Simulation summary

Mo in Im-3m, adsorbed atomic N on the (110) surface, unreconstructed, with the step along [1-11], on the vicinal (5 4 -1) surface with terraces 11.5 Å wide, one N per 8.1 Å of step, with N at the step, bonded to 2 Mo of the step's edge
functional: PBEsol
remark: not checked against measurements; on a coarse k-mesh; may be a saddle
energy relative to the most stable step site: 0.46 eV

Ag⁺ + S⁻ ion-pair channel in gas-phase electron–AgS collisions
functional: B2GP-PLYP-D3(BJ)//ωB97X-D3(BJ)
remark: not checked against measurements
thermochemical threshold E$_{th}$(0 K): 7.77 eV

an isolated pair of neutral V and Os atoms, lowest electronic state found, the interaction energy over the bare nuclei's repulsion
functional: scalar-relativistic r²SCAN
remark: not checked against measurements
screening function χ at an internuclear separation of 0.3 Å: 0.116
screening function χ at an internuclear separation of 0.35 Å: 0.0902
screening function χ at an internuclear separation of 0.4 Å: 0.0703
screening function χ at an internuclear separation of 0.45 Å: 0.0552
screening function χ at an internuclear separation of 0.5 Å: 0.0440
screening function χ at an internuclear separation of 0.6 Å: 0.0289

gaseous OsCl, name: osmium monochloride
functional: ωB97M-V//ωB97X-D3(BJ)
remark: not checked against measurements
anion VDE: 2.33 eV

the reaction RuCl* → Ru* + Cl* on Ru(0001)
functional: RPBE//rev-vdW-DF2
activation energy from the adsorbed reactant: 0.77 eV

amorphous In-Ga-Zn oxide (In:Ga:Zn = 1:1:4), Zn atom (bonded to 4 O; 3.90 Å from the defect) at an O vacancy (charge 0; the missing O was bonded to 2 In and 2 Zn; nearest metals In at 1.8 Å, In at 2.2 Å, Zn at 2.4 Å, Zn at 3.0 Å and Zn at 3.4 Å)
functional: HSE06 on r²SCAN geometries
remark: such values missed their lab check; a learned potential made the glass; it may ionize in a larger cell
QCC C_Q for Zn-67: 19.5 MHz

Pca2_1 ZrO$_2$(111) ferroelectric capacitor with Pt(111) electrodes under short-circuit boundary conditions, single-domain slab with 6 cation planes, fcc platinum strained to fit it, atomically abrupt interfaces, polarization measured from the cubic fluorite structure
functional: RPBE on r²SCAN+rVV10 geometries
remark: the same calculation in r2SCAN+rVV10 missed its lab check; includes any change in the interface's bonding
n-type SBH difference between polarization states (away from minus toward the electrode): 0.07 eV

the reaction MoO(OH)N* + H* → MoON* + H2O* on Mo/N-terminated β-Mo2N(001)
functional: harmonic transition-state theory on rev-vdW-DF2
remark: this method missed its lab check on barriers; the saddle is only one stage's, and another may be higher; DFT didn't follow the whole path
log10 of the forward reaction rate per site in s⁻¹ at unit coverages and 200 °C: -7.7
log10 of the forward reaction rate per site in s⁻¹ at unit coverages and 300 °C: -3.9
log10 of the forward reaction rate per site in s⁻¹ at unit coverages and 400 °C: -1.3
log10(k$_{rev}$/s⁻¹) at 300 °C, per site at unit coverages: 9.1

gaseous Al(CH2tBu)Cl2⁺, doublet, cation of: dichloro(neopentyl)aluminium
functional: ωB97X-D3(BJ)
Al partial atomic charge (Hirshfeld): 0.57 e
Hirshfeld charge on the neopentyl ligand: 0.65 e
Hirshfeld atomic charge of each Cl: -0.10 e
Hirshfeld spin on Al: 0.12
Hirshfeld spin population on the neopentyl ligand: 0.78
Hirshfeld spin population on each Cl atom: 0.06

CHOH* → COH* + H* on the Si-terminated NbSi$_2$(10$\bar{1}$2) surface
functional: rev-vdW-DF2
remark: this method missed its lab check; the surface itself rearranges
activation energy from the adsorbed reactant: 0.68 eV

S substituting for Al at the (101)[010] symmetric tilt grain boundary in θ-CuAl2, 4.34 solute atoms per nm²
functional: r²SCAN + Landauer transport
remark: this method missed its lab check on pure metals' clean boundaries; a lower structure of the clean boundary exists; may not be converged
RA_doped − RA_clean: 0.762 fΩ m²
RA: 1.43 fΩ m²
electron reflection coefficient R (mean): 58.3 %
Landauer G/A: 0.4075 ×10¹⁵ S/m²

amorphous In-Ga-Zn-O (In:Ga:Zn = 3:1:1), H atom (of a hydroxyl; nearest O at 0.978 and 2.06 Å; its O has Zn at 1.97 Å (which has 4 O), Ga at 2.07 Å (5 O), Ga at 2.11 Å (5 O)) at an O vacancy holding two H (charge +2; as one H on metal and a hydroxyl; the missing O was bonded to 1 In and 3 Zn; nearest metals In at 2.0 Å, Zn at 2.1 Å, Zn at 2.3 Å, Zn at 2.8 Å and Zn at 3.1 Å)
functional: r²SCAN
remark: such values missed their lab check, which had only other elements; a learned potential made the glass
nuclear quadrupole coupling constant C_Q of ²H: 0.260 MHz
quadrupolar asymmetry parameter η$_Q$: 0.02

amorphous In-Ga-Zn oxide (In:Ga:Zn = 10:1:1), defect-free
functional: LAK ΔSCF on r²SCAN geometries
remark: such values missed their lab check; a learned potential made the glass
change in the mean binding-energy difference O 1s less Ga 2p (relative to crystalline β-Ga2O3, mean over 4 quenched samples): -0.43 eV
change in the mean binding-energy difference O 1s less Ga 2p (relative to crystalline β-Ga2O3, lowest of 4 quenched samples): -0.52 eV
change in the mean binding-energy difference O 1s less Ga 2p (relative to crystalline β-Ga2O3, highest of 4 quenched samples): -0.33 eV
1σ variation of the shift in mean ΔBE(O 1s − Ga 2p) across 4 quenched models: 0.09 eV
change in the mean binding-energy difference O 1s less In 3d (relative to crystalline In2O3, mean over 4 quenched samples): -0.10 eV
change in the mean binding-energy difference O 1s less In 3d (relative to crystalline In2O3, lowest of 4 quenched samples): -0.15 eV

bare ruthenium (0001) substrate compared with a beta-Si$_3$N$_4$ (0001) substrate exposing 6.0 OH and 6.0 NH sites per nm², initial uptake of tricarbonyl(trimethylenemethane)ruthenium after the inhibitor bis(dimethylamino)dimethylsilane (100 Pa; a layer with a one-molecule gap in each cell wherever it stays), P$_{prec}$ = 10 Pa
functional: transition-state theory on r²SCAN+rVV10 (no better than guessing on published processes)
remark: this method missed its lab check on sticking probabilities; first steps on ideal surfaces, not a film's selectivity; the slab has a lower form; this approach missed its lab check on selectivity; uptake on Ru(0001) may be too high
orders of magnitude in uptake-rate ratio, Ru(0001) over hydroxylated Si$_3$N$_4$, at 150 °C: 14.5

t-phase HfO$_2$ (space group P42/nmc), epitaxially strained to the (111) plane of the polar phase at 0% biaxial strain, in its own lowest-energy orientation
functional: HSE06 on r²SCAN+rVV10 geometries
remark: the same calculation in r2SCAN+rVV10 missed its lab check
ΔE vs. polar Pca21 film: 77.7 meV per formula unit

(41-51) twin boundary in WC-type WC
functional: PBEsol + Landauer transport
remark: the same calculation in r2SCAN missed its lab check on pure metals' clean boundaries
RA: 12.7 fΩ m²
electron reflection coefficient R (mean): 79.4 %
Landauer G/A: 0.06235 ×10¹⁵ S/m²

amorphous In-Ga-Zn-O (In:Ga:Zn = 4:2:3), Zn atom (bonded to 5 O; 2.22 Å from the defect) at interstitial H (charge -1; as a hydroxyl; nearest metals Ga at 2.2 Å, Zn at 2.2 Å, Ga at 2.5 Å, Zn at 2.6 Å and In at 3.1 Å)
functional: r²SCAN
remark: such values missed their lab check; a learned potential made the glass; metals trap two of the electrons, and in HSE06 such forms are almost never as stable as charge +1; includes a lasting rearrangement of the glass
QCC C_Q for Zn-67: 26.4 MHz
quadrupolar asymmetry parameter η$_Q$: 0.85

am-InGaZnO$_4$ with a surface OH concentration of 6.9 per nm², surface In atom (bonded to 4 O, and to C of the adsorbate; 1.4 Å below the adsorbate-free surface's top heavy atom) beside reacted CO (turned into CHO2 (with OH from the slab, on In and Zn)), areal coverage of 0.86 per square nanometer
functional: PBEsol ΔSCF on r²SCAN+rVV10 geometries
remark: its lab check passed, but had no case like this; one small patch, and a learned potential made the glass; the surface is metastable, as it has a lower form; other products may be lower
binding energy offset of the indium 3d5/2 photoemission peak from the substrate's own peak: 0.63 eV

amorphous Ga-Zn oxide (Ga:Zn = 1:5), O atom (bonded to 3 Zn; 1.78 Å from the defect) at interstitial H (charge -1; as a hydroxyl; nearest metals Zn at 2.4 Å, Zn at 2.4 Å, Zn at 2.6 Å, Zn at 2.6 Å and Zn at 2.7 Å)
functional: r²SCAN
remark: such values missed their lab check; a learned potential made the glass; metals trap two of the electrons, and in HSE06 such forms are almost never as stable as charge +1; includes a lasting rearrangement of the glass
¹⁷O quadrupole coupling C_Q (eQV_zz/h): 4.33 MHz
quadrupolar asymmetry parameter η$_Q$: 0.35

Rh in Fm$\bar{3}$m, No. 225, freestanding 1.1-nm-thick (111)-oriented thin film, slab of 5 atomic layers, ordered H adlayer (8 atoms/nm²) on the top surface
functional: r²SCAN
remark: magnetic here, unlike the bulk, perhaps spuriously
relaxed interlayer distance between layers 1 and 2 from the top: 2.187 Å
relaxed interlayer distance between layers 2 and 3 from the top: 2.193 Å
relaxed interlayer distance between layers 3 and 4 from the top: 2.187 Å

zircon-type ZrSiO$_4$, F hopping between interstitial positions, path: the lowest for long-range travel along one line, charge -1
functional: r²SCAN
remark: a rival form or path lies close; not checked against measurements
ΔV$_m$ (> 0 if the migration barrier rises under compression): -0.3 Å³
slope of migration energy vs. tensile biaxial strain in the (001) plane: 49 meV/%
min. dE_m/dε over orientations (uniaxial stress ∥ [100], tensile ε > 0): -1 meV/%
maximum strain derivative of the migration barrier over orientations, uniaxial stress along [100] (tensile strain positive): 47 meV/%

Ta in Im$\bar{3}$m, No. 229, O at an interstitial site, in equilibrium with H$_2$O and H$_2$ at 1 bar each, compound phases excluded
functional: RPBE on rescaled r²SCAN geometries
remark: the same calculation in r2SCAN missed its lab check on heats of solution; beyond the dilute limit, so only a formal value
common logarithm of the equilibrium O-to-host atom ratio in solid solution at 100 °C: 13.0
common logarithm of the equilibrium O-to-host atom ratio in solid solution at 400 °C: 6.5
common logarithm of the equilibrium O-to-host atom ratio in solid solution at 800 °C: 3.7

monoclinic (P21/c) ZrO2 with Y on 12.5% of the cation sites and compensating vacancies on 3.12% of the O sites, with the dopants filling adjacent cation planes in turn, normal to the polar phase's b axis, stress-free, Zr28Y4O62 cell
functional: r²SCAN
remark: not checked against measurements; the polar phase is strongly distorted
energy difference from the polar Pca2_1 phase, E − E(Pca2_1): -15.0 meV per formula unit

gas-phase reaction HfF3(OH) → HfF3 + OH
functional: ωB97M-V//PBE0-D3(BJ)
remark: not checked against measurements
ΔH$_{diss}$(298 K) of the bond: 555.3 kJ mol⁻¹
Δ$_r$G (298 K, 1 bar): 513 kJ mol⁻¹
Δ$_r$G (500 K, 1 bar): 485 kJ mol⁻¹
Δ$_r$G (700 K, 1 bar): 458 kJ mol⁻¹

the reaction CH3CHC(O)CHCHCHC* + O* → CH3CHC(O)CCHCHC* + OH* on Ir(111)
functional: r²SCAN+rVV10//rev-vdW-DF2
remark: the same calculation in rev-vdW-DF2 missed its lab check
E$_{TS}$ − E$_{IS}$, with the reactants adsorbed separately as the initial state: 1.40 eV

4H-SiC, O at an interstitial site neighboring C-site B, 4H polytype, charge +2, spin 1/2, on the quasi-cubic site of C, about Cs symmetry, nucleus: O with 1 B at 1.32 Å and 2 Si at 1.80 to 1.83 Å, part of the defect, 1.32 Å from the atom with the most spin
functional: PBEsol on HSE06 geometries
isotropic hyperfine interaction with the oxygen-17 nucleus: -4.72 MHz
¹⁷O dipolar hyperfine coupling T (A∥ = a$_{iso}$ + 2T): -18.3 MHz
¹⁷O C$_Q$: 6.00 MHz
∫(ρ↑ − ρ↓) dV over the atom's Voronoi cell: 0.102 electrons

Si adatom on the terminating Si layer of I4/mmm-phase Pt$_2$Si(001), unreconstructed surface, lowest-energy termination
functional: PBEsol + transition-state theory with r²SCAN vibrations
remark: the same calculation in r2SCAN missed its lab check on pure metals' adatoms; this ideal face wouldn't be stable in equilibrium
log10 of the single-defect diffusivity in cm² s⁻¹ at 300 °C: -5.3
log10 of the mass-transfer surface diffusivity δ$_s$·D$_s$ in cm^3/s at 100 °C, stoichiometric composition: -39.7
log10 of the mass-transfer surface diffusivity δ$_s$·D$_s$ in cm^3/s at 300 °C, stoichiometric composition: -29.5
log10 of the mass-transfer surface diffusivity δ$_s$·D$_s$ in cm^3/s at 400 °C, stoichiometric composition: -26.7

C54 TiSi$_2$ in Fddd, No. 70, vacancy-mediated Ta diffusion on the Ti sublattice, path: the lowest for long-range travel
functional: PBEsol
remark: a rival form or path lies close; not checked against measurements
ΔV$_m$ (> 0 if the migration barrier rises under compression): 9.1 Å³
slope of migration energy vs. tensile biaxial strain in the (001) plane: -129 meV/%
strain coefficient of the migration energy under uniaxial tension along [100]: -30 meV/%

(010) facet of beta-phase Ga$_2$O$_3$ hydroxylated to 5.8 terminal and 5.8 bridging OH sites per nm², band of the O-H stretch of hydrogen-bonded OH bonded to two Ga (the 3rd highest in wavenumber of 4 such; 2 modes per cell), 1.4 nm² per periodic cell
functional: rev-vdW-DF2
average length of the stretching bonds: 1.006 Å

zinc-blende ZnSe in F$\bar{4}$3m, No. 216, Zn-site Fe
functional: r²SCAN with HSE06 band edges
remark: a charge may not be stable; this method missed its lab check
lowest stable charge state q: -1 e

gaseous CCl2I2⁻, doublet, anion of: dichlorodiiodomethane
functional: ωB97X-D3(BJ)
C–Cl interatomic distance (central atom to ligand): 1.757 Å
shortest central atom–ligand distance d(C–I): 2.128 Å
longest center-to-ligand C–I distance: 2.765 Å
∠Cl–C–Cl: 110 deg
narrowest Cl–C–I angle: 108 deg
maximum Cl-C-I angle: 111 deg

Si$_2$Cl$_6$/β-Si$_3$N$_4$(0001) adsorption system with site densities of 6.0 per nm² for OH and 6.0 per nm² for NH, associative (non-dissociative) adsorption at 0.67 nm⁻²
functional: ωB97M-V//r²SCAN+rVV10
remark: not checked against measurements; partly dissociated, with a bond stretched by over 18%; the surface is metastable, as it has a lower form; a bond of the surface opens
adsorption energy, negative when adsorption is favourable: -1.05 eV